First-principles data

[DFT-r2SCAN] ZrNiIrZn intermetallic [I-4m2, no. 119]: electric field gradient Vzz at Zr = -0.73 ×10²¹ V/m², η of the EFG at Zr = 0.00, abs(CQ) for Zr = 3.09 MHz, highest NQR transition frequency for Zr = 0.927 MHz, electric field gradient Vzz at Ni = -0.79 ×10²¹ V/m², η of the EFG at Ni = 0.00
[DFT-r2SCAN] N5 P1 Pa2 [C2/c, no. 15]: electric field gradient Vzz at P = 1.10 ×10²¹ V/m², η of the EFG at P = 0.85
[r²SCAN+U] actinium aluminum neptunium oxide (AcAlNpO₆) [P312, no. 149]: electric field gradient Vzz at O = -2.24 ×10²¹ V/m², η of the EFG at O = 0.79, abs(CQ) for O = 1.38 MHz, highest NQR transition frequency for O = 0.379 MHz
[r²SCAN+rVV10] cesium cadmium gold telluride (CsCdAuTe₂) [Cmme, no. 67]: electric field gradient Vzz at Cs = 1.78 ×10²¹ V/m², η of the EFG at Cs = 0.38, abs(CQ) for Cs = 0.148 MHz, highest NQR transition frequency for Cs = 0.031 MHz, electric field gradient Vzz at Cd = 3.09 ×10²¹ V/m², η of the EFG at Cd = 0.79
[DFT-r2SCAN] NbRh₅Ga₄ intermetallic [P4/mmm, no. 123]: electric field gradient Vzz at Nb = 0.92 ×10²¹ V/m², η of the EFG at Nb = 0.00, abs(CQ) for Nb = 7.09 MHz, highest NQR transition frequency for Nb = 1.18 MHz
[DFT-r2SCAN] SrAu₂InAl intermetallic [I-4m2, no. 119]: electric field gradient Vzz at Sr = 4.38 ×10²¹ V/m², η of the EFG at Sr = 0.00, abs(CQ) for Sr = 32.3 MHz, highest NQR transition frequency for Sr = 5.39 MHz, electric field gradient Vzz at In = -2.63 ×10²¹ V/m², η of the EFG at In = 0.00
[DFT-r2SCAN] Sr₃YSn₆ intermetallic [R-3c, no. 167]: electric field gradient Vzz at Sr = -1.14 ×10²¹ V/m², η of the EFG at Sr = 0.93, abs(CQ) for Sr = 8.43 MHz, highest NQR transition frequency for Sr = 1.30 MHz, electric field gradient Vzz at Y = 0.17 ×10²¹ V/m², η of the EFG at Y = 0.00
[DFT-r2SCAN] BaPd₂Al₃ intermetallic [Cmcm, no. 63]: electric field gradient Vzz at Ba = -12.5 ×10²¹ V/m², η of the EFG at Ba = 0.56, abs(CQ) for Ba = 71.3 MHz, highest NQR transition frequency for Ba = 37.4 MHz, electric field gradient Vzz at Pd = -6.11 ×10²¹ V/m², η of the EFG at Pd = 0.33
[DFT-r2SCAN] Ba₁₂MgZn₅ intermetallic [Immm, no. 71]: electric field gradient Vzz at Mg = 0.91 ×10²¹ V/m², η of the EFG at Mg = 0.32, abs(CQ) for Mg = 4.36 MHz, highest NQR transition frequency for Mg = 1.28 MHz
[DFT-r2SCAN] gadolinium magnesium germanide (Gd₂MgGe₂) [P4/mbm, no. 127]: electric field gradient Vzz at Gd = -6.18 ×10²¹ V/m², η of the EFG at Gd = 0.95, abs(CQ) for Gd = 190 MHz, highest NQR transition frequency for Gd = 108 MHz, electric field gradient Vzz at Mg = -0.26 ×10²¹ V/m², η of the EFG at Mg = 0.12
[DFT-r2SCAN] CaZrAs2 [R-3m]: electric field gradient Vzz at Ca = -0.07 ×10²¹ V/m², η of the EFG at Ca = 0.00, abs(CQ) for Ca = 0.072 MHz, highest NQR transition frequency for Ca = 0.016 MHz, electric field gradient Vzz at Zr = -2.06 ×10²¹ V/m², η of the EFG at Zr = 0.00
[DFT-r2SCAN] Rb2BiF5 [Pnma]: electric field gradient Vzz at Rb = -2.24 ×10²¹ V/m², η of the EFG at Rb = 0.96, abs(CQ) for Rb = 7.22 MHz, highest NQR transition frequency for Rb = 4.13 MHz, electric field gradient Vzz at Bi = -17.0 ×10²¹ V/m², η of the EFG at Bi = 0.47
[DFT-r2SCAN] Ga2 Ge1 S1 [I-42d, no. 122]: electric field gradient Vzz at Ga = -14.3 ×10²¹ V/m², η of the EFG at Ga = 0.41, abs(CQ) for Ga = 59.3 MHz, highest NQR transition frequency for Ga = 30.5 MHz, electric field gradient Vzz at Ge = -0.55 ×10²¹ V/m², η of the EFG at Ge = 0.00
[DFT-r2SCAN] H1 Np1 O1 [R-3m, no. 166]: electric field gradient Vzz at O = 0.60 ×10²¹ V/m², η of the EFG at O = 0.77, abs(CQ) for O = 0.370 MHz, highest NQR transition frequency for O = 0.102 MHz, electric field gradient Vzz at H = 0.131 ×10²¹ V/m², η of the EFG at H = 0.69
[DFT-r2SCAN] CaCu₂Zn₅ intermetallic [Immm, no. 71]: electric field gradient Vzz at Ca = 2.31 ×10²¹ V/m², η of the EFG at Ca = 0.45, abs(CQ) for Ca = 2.28 MHz, highest NQR transition frequency for Ca = 0.479 MHz, electric field gradient Vzz at Cu = 1.19 ×10²¹ V/m², η of the EFG at Cu = 0.03
[DFT-r2SCAN] silver fluorosilicate (Ag₂SiF₆) [C2/m, no. 12]: electric field gradient Vzz at Ag = 3.61 ×10²¹ V/m², η of the EFG at Ag = 0.97, electric field gradient Vzz at Si = 0.092 ×10²¹ V/m², η of the EFG at Si = 0.97